Within r2SCAN+rVV10, a (110)-oriented surface of Hg₈In intermetallic [I4/mmm] is found to have a work function of 4.35 eV.